Within PET-MAD-S 1.6 (machine-learned potential), chalcopyrite CdSiAs2 (space group I-42d) (-1% biaxial strain in the (100) plane) is found to have a volume of 23.7 Å³/atom.

Within optB86b-vdW, Al₃BP₃As (space group No. 25) is found to have a volume of 18.7 Å³/atom.